First-principles data

Cl transfer from Al(N(CH3)2)Cl* to the Al-terminated D023-ZrAl3(110) surface, forming Al(N(CH3)2)* + Cl* by rev-vdW-DF2 → Al-Cl separation at the saddle point for the dissociating bond 3.43 Å, imaginary frequency of the transition state (magnitude, rigid slab) 49 cm⁻¹, total net Bader charge of the adsorbed species in the TS geometry -1.29 e, zero-point energy contribution to the forward activation barrier -0.02 eV
the reaction 5 Ni2Al3(s) + Ni(Me-amd)2(g) → 11 NiAl(s) + 4 AlN(s) + 7/2 C(s) + 9/2 CH4(g), Me-amd: N,N'-dimethylacetamidinate by r2SCAN+rVV10//rev-vdW-DF2 (remark: this method missed its lab check, putting depositions too far uphill) → electronic energy change of the reaction, ΔE -16.04 eV, Gibbs free energy of reaction at 200 °C and 1 bar partial pressure of each gas -18.08 eV, Gibbs free energy of reaction at 300 °C and 1 bar partial pressure of each gas -18.42 eV, Gibbs free energy of reaction at 400 °C and 1 bar partial pressure of each gas -18.74 eV
bare Al(111), ordered monolayer of the sulfonic acid C8H18O3S (R-SO3H → RSO3* + ½ H2, R = octyl), 3.63 molecules per nm², 1 per cell by rev-vdW-DF2 (remark: this kind of calculation missed its lab check) → height of the monolayer's topmost atom above that of the uncoated surface, excluding hydrogen atoms 10.4 Å
ordered Hf0.5Zr0.5O2 [Pc], substitutional strontium impurity at the hafnium site complexed with a substitutional nitrogen impurity at the oxygen site (Sr(Hf)–N(O)), polar orthorhombic phase, Hf and Zr in alternate (001) planes, charge 0, spin 1/2, on the O site with 2 Hf and 1 Zr at a mean 2.11 Å, about C1 symmetry, nucleus: Hf with 7 O at 2.03 to 2.37 Å, 3.0 Å from the atom with the most spin by DD-PBE0 on HSE06 geometries (remark: the isotropic part lacks core polarization) → isotropic hyperfine coupling constant of ¹⁷⁷Hf 10.4 MHz, ¹⁷⁷Hf dipolar HFC A_dip (A∥ = A_iso + 2A_dip) 1.66 MHz
amorphous oxide of In and Ga in the atomic ratio 1:5, O atom (bonded to 1 In and 2 Ga; 2.96 Å from the defect) at interstitial H (charge -1; as H on metal; nearest metals Ga at 1.6 Å, Ga at 2.1 Å, In at 2.9 Å, Ga at 3.0 Å and Ga at 3.0 Å) by LAK on r2SCAN geometries (remark: such values missed their lab check; a learned potential made the glass; usually not the lowest form at this charge) → C_Q (e²qQ/h) of ¹⁷O 3.61 MHz
amorphous In-Ga-Zn-O (In:Ga:Zn = 1:2:1), O atom (bonded to 1 In and 2 Ga; 3.08 Å from the defect) at an O vacancy (charge +2; the missing O was bonded to 1 In, 1 Ga and 1 Zn; nearest metals In at 2.1 Å, Zn at 2.3 Å, Ga at 2.6 Å, Ga at 3.7 Å and Ga at 3.9 Å) by LAK on r2SCAN geometries (remark: such values missed their lab check; a learned potential made the glass) → C_Q (e²qQ/h) of ¹⁷O 4.52 MHz
monoclinic HfO2(010) between Mo(110) electrodes with 5.6 more O per nm², Hf atom (bonded to 7 O at 1.98 to 2.31 Å; bonded to the added O; 2.7 Å into the monoclinic HfO2(010) from the electrode's outer plane) at interstitial O (1.5 Å outside the electrode's outer plane) in a stack by r2SCAN ΔSCF (remark: atoms' shifts narrowly missed their lab check; one small model of the interface; the shift's zero is unsure by a few tenths of an eV; the frozen core made Hf's shifts 21% too large in test molecules) → Hf 4f core-level binding-energy shift ΔE_B from the mean peak position 3 to 5.5 Å from the metal in monoclinic HfO2(010) with the defect absent -0.70 eV
3C-GaP, substitutional niobium impurity at the gallium site (Nb(Ga)), charge +1, spin 1/2, about D2d symmetry, nucleus: P with 4 Ga at 2.35 to 2.36 Å, 4.55 Å from the atom with the most spin, mean of 4 alike by DD-PBE0 on HSE06 geometries (remark: the isotropic part lacks core polarization) → A_iso(³¹P) -1.51 MHz, axial hyperfine parameter b of phosphorus-31 (with A∥ = a + 2b) 1.15 MHz
product complex of the gas-phase silylation Co(Me-amd)2 + Si2H6 → Co(Me-amd)(SiH3) + SiH3N(C(CH3)(NCH3))(CH3), quartet; Me-amd: N,N'-dimethylacetamidinate by ωB97X-D3(BJ) → Co–N separation for the bond that undergoes scission in the reaction 2.10 Å, Co-N Mayer bond order (bond broken by the reaction) 0.36, scissile Si–Si bond distance 3.64 Å, Mayer bond order of the silicon–silicon bond that breaks during the reaction 0.03, r(Co–Si) for the bond made in the reaction 2.42 Å, Co-Si MBO (bond formed on reaction) 0.88
bare β-Si3N4(0001), Cl atom (in Cl4Si2; bonded to Si, and to Si of the surface; Cl-Si 2.22 Å, Cl-surface Si 2.33 Å) of reacted Si2Cl6 (split into Cl4Si2 (on N and Si) and 2 × Cl (on Si)), coverage 0.67 per nm² by HSE06 ΔSCF on r2SCAN+rVV10 geometries (remark: not checked against measurements; the surface is metastable, as it has a lower form; other products may be lower) → Cl 2p3/2 binding energy minus that of Cl bonded to Si in gaseous Si2Cl6 -0.42 eV
Ti–O scission in TiO2 by NH2OH(aq) (attacking atom: O, cluster model: Ti(OH)3-OTi(OH)3), explicit solvation by 3 further H2O, 1 mol dm⁻³ etchant, mechanism in which the metal first coordinates the new ligand by ωB97M-V/C-PCM//B3LYP-D4 (remark: this method missed its lab check; includes the metal's uptake of water; the metal may hold too few waters; forms with a further bridge, which can be much lower, were left out) → free energy of the pre-reaction complex with respect to the isolated reactants at 25 °C 9.1 kJ mol⁻¹, Gibbs free energy of the first transition state (Ti-O bond formation and H transfer) relative to the separated reactants at 25 °C 12.0 kJ mol⁻¹, relative Gibbs energy ΔG of the intermediate (bond uncleaved, incoming non-water group bound to the metal, 25 °C, separated reactants as zero) -21.7 kJ mol⁻¹, ΔG(isolated reactants → transition state 2) for cleavage of the Ti–O bond at 25 °C 31.1 kJ mol⁻¹, product-complex free energy at 25 °C, referenced to the free reactants 8.7 kJ mol⁻¹
amorphous In-Ga-Zn oxide (In:Ga:Zn = 1:3:2), O atom (bonded to 1 Ga and 2 Zn; 3.21 Å from the defect) at an O vacancy (charge +2; the missing O was bonded to 3 Ga; nearest metals Ga at 1.9 Å, Ga at 2.1 Å, Ga at 2.4 Å, Ga at 3.3 Å and Ga at 3.3 Å) by HSE06 on r2SCAN geometries (remark: such values missed their lab check; a learned potential made the glass; includes a lasting rearrangement of the glass) → C_Q (e²qQ/h) of ¹⁷O 4.99 MHz
N_O in amorphous Ga-Zn oxide (Ga:Zn = 5:1), averaged over 11 sites, 3 Ga in the first shell of the replaced O by HSE06 (remark: a learned potential made the glass; not checked against measurements, and a related check on crystals missed; the RPA puts such levels lower in energy) → E_CBM - E(+1/-1) 1.55 eV
anatase (TiO2), titanium vacancy (V(Ti)), net magnetization 1 μB (q = -1), 0 μB (q = -2), metastable geometry for q = -2 by r²SCAN (remark: one charge is never the lowest (negative U); such energies were too low in their lab check) → optical ionization energy (vertical) for electron detrapping from charge -2 2.26 eV
aqueous oxidation of the Si-H bond of SiH(NH2)2-H (a cluster model of hydrogen-rich nitride or polysilazane) by HO2⁻, stepwise oxidation mechanism, 3 additional explicit waters, etchant concentration 1 mol/L by ωB97M-V/SMD//B3LYP-D4 (remark: this method missed its lab check) → electronic energy of INT3 (adduct) relative to the separated reactants -95.9 kJ mol⁻¹, ΔE_elec of the product complex vs. separated reactants -504.1 kJ mol⁻¹
pristine Ir(111) slab, band of the rock of CH2 bonded to C and Ir (mixed with the rock of CH3 bonded to C; one mode per cell) at the reacting site after the step ZnEt2 → ZnEt* + Et*, cell area 1.0 nm² by r2SCAN+rVV10 (remark: noisy force constants; the product may have lower forms) → contrib. of named motion to band 74 %